Simulation summary

Compound	Symmetry	Case	Method	Remark	Result
YAG (Y3Al5O12)	Ia-3d	W on Al's site, on the 16a site with 6 O neighbours at a mean 1.92 Å	HSE06 hybrid DFT	the carriers may be the host's own; a charge may not be stable	lowest stable charge state q -1 e
sublimation In2(C2H7N2)2(Me)4(s) → In2(C2H7N2)2(Me)4(g) (C2H7N2 has SMILES CN(C)[NH-])	-	molecular solid, space group P1̄, 1 formula unit in the primitive cell, assumed isostructural with the gallium analog	rev-vdW-DF2	this method missed its lab check on differences between like compounds; the real compound may be bridged, and far less volatile; this functional's sublimation energies depend on the pseudopotentials	static-lattice sublimation energy 102.5 kJ mol⁻¹; latent heat of sublimation at 298 K 96.5 kJ mol⁻¹; static sublimation energy without molecular relaxation 107.7 kJ mol⁻¹; ΔE_intra (crystal conformation → relaxed gas-phase conformation) -5.2 kJ mol⁻¹
reaction 3 MoCl4(g) + SiHCl3(g) + 7 H2(g) → Mo3Si(s) + 15 HCl(g)	-	-	r²SCAN+rVV10//rev-vdW-DF2	this method missed its lab check, putting depositions too far uphill	electronic energy of reaction 3.48 eV; thermodynamic driving force as ΔG of reaction at 200 °C, each gas at 1 bar 1.12 eV; thermodynamic driving force as ΔG of reaction at 300 °C, each gas at 1 bar 0.62 eV; thermodynamic driving force as ΔG of reaction at 400 °C, each gas at 1 bar 0.13 eV
InCp adsorbed on hydroxylated bixbyite In2O3(111), with 3.4 bridging OH per nm²	-	coverage 0.56 per nm², intact	RPBE-D3//r²SCAN+rVV10	not checked against measurements	adsorption energy E_ads (negative = exothermic) -0.76 eV
bare Pt(111) surface	-	one impact of a neutral 6.8 eV Xe atom, incidence angle 30° from the surface normal, impact parameters 1.53 and 1.72 Å to two top-layer Pt atoms, slab at 0 K	r²SCAN molecular dynamics	one trajectory, not a mean	final kinetic energy of the remaining atoms after 417 fs 1.30 eV; final potential energy gain after 417 fs 1.60 eV; final energy loss to the surrounding solid through damping after 417 fs 1.04 eV
Si–O bond cleavage in SiF₃-OSi(OH)₃ (SiO₂ cluster model) by HF with HCl in aqueous solution	-	extra explicit H2O: 3, etchant: 1 mol/L, preassociated, mechanism: associative	ωB97M-V/SMD//B3LYP-D4	this method missed its lab check	electronic energy of the reactant complex relative to the isolated reactants -54.7 kJ mol⁻¹; electronic energy of TS1 (Si–F bond formation and H transfer) relative to the separated reactants -48.3 kJ mol⁻¹; electronic energy of the first intermediate (adduct) relative to the separated reactants -82.0 kJ mol⁻¹; electronic energy of the second transition state relative to the separated reactants (Si-O forms and H transfer) -49.0 kJ/mol; electronic energy of the addition intermediate Int2 relative to the separated-reactant asymptote -61.9 kJ mol⁻¹; electronic energy change from the separated reactants to transition state 3 (hydrogen transfer) -63.5 kJ mol⁻¹
Ta₃Be₂	P4/mbm	relaxed using the r2SCAN functional	r²SCAN + spin-orbit coupling + Boltzmann transport with a constant mean free path	the same calculation in r2SCAN missed its lab check	normal Hall coefficient at 295 K (low field along a, negative for n-type conduction) 0.852 ×10⁻¹⁰ m³/C; low-field ordinary R_H (295 K, H ∥ c) 2.63 ×10⁻¹⁰ m³/C; 295 K ordinary Hall coeff. (low field, avg. over directions, − for electrons, + for holes) 1.45 ×10⁻¹⁰ m³/C
bare Co(0001)	-	ordered monolayer of the carboxylic acid C7H6O2 (R-COOH → RCOO* + ½ H2, R = phenyl), 3.17 molecules per nm², 1 per cell	rev-vdW-DF2	not checked against measurements	average reaction energy per adsorbate (uncoated surface and gas as reference, negative = favourable) -1.27 eV; reaction energy per unit area relative to the uncoated surface and gas-phase molecules (negative = favorable) -4.0 eV/nm²; φ (uncoated substrate) 5.23 eV